DFT results

ordered Ba<sub>0.75</sub>Ca<sub>0.25</sub>Te<sub>0.5</sub>Se<sub>0.5</sub> (#46) by DFT (LDA) (remark: doubtful: it includes the strain energy of another functional's geometry) -> energy relative to the Cmmm ordering -40.18 meV per atom